First-principles data

* LiNiBi (#194): r2SCAN+rVV10 theoretical density 9.05 g/cm³, cohesion energy 3.19 eV atom⁻¹, density of states at the Fermi energy 0.405 per eV per atom
* HfTi2Au6 (#71): DFT (r2SCAN) ΔHf -0.53 eV atom⁻¹
* Sr15LaCr15PaO64 (#81): DFT (r2SCAN) theoretical density 4.31 g/cm³, energy relative to competing phases 49 meV/atom, cohesion energy 5.40 eV atom⁻¹
* Rh2SnTe (P21/c), (100) surface: RPBE RPBE-calculated hydrogen adsorption energy ΔE_H* 0.08 eV
* MgZnGaSbN4 (#7): DD-r2SCANH with spin-orbit coupling calculated electronic band gap 2.94 eV
* Ni4GeAs (P21/m): DFT (r2SCAN) shear modulus μ 20 GPa, Young's modulus E 58 GPa
* Cu2Nb8O21 (#12): DFT (r2SCAN) theoretical density 5.87 g/cm³, energy relative to competing phases 12 meV/atom, cohesion energy 6.48 eV atom⁻¹
* MnTi2O6 (Fddd): r2SCAN+U atomic volume 11.0 Å3/atom